Computed values

crystal; symmetry; functional; result
Ag1 Pt9 V2; P4/mmm; DFT-r2SCAN; "V 3d contribution to N(EF) in states per eV per V atom 1.18; Pt 5d contribution to N(EF) in states per eV per Pt atom 0.84; Ag 4d contribution to N(EF) in states per eV per Ag atom 0.18"
La2Pd4Sn3; Cmce; DFT-r2SCAN; "La 5d contribution to N(EF) in states per eV per La atom 0.52; La 4f contribution to N(EF) in states per eV per La atom 0.058; Pd 4d contribution to N(EF) in states per eV per Pd atom 0.17; Sn 5s contribution to N(EF) in states per eV per Sn atom 0.035; Sn 5p contribution to N(EF) in states per eV per Sn atom 0.32"